First-principles data

DFT-r2SCAN gives hexagonal intermetallic TaRuCo (P6<sub>3</sub>/mmc, no. 194) a formation enthalpy of -0.24 eV/atom.
DFT-HSE06 predicts that ZrTaAlC (P63mc) (remark: doubtful: it includes the strain energy of another functional's geometry) has a formation enthalpy of -0.75 eV/atom.